crystal  space group  functional  na(589 nm)  nb(589 nm)  index of refraction along c at a wavelength of 589 nm
orthorhombic SnHfO₄  Cmmm  r2SCAN shifted to the HSE06 gap  1.96  1.97  2.07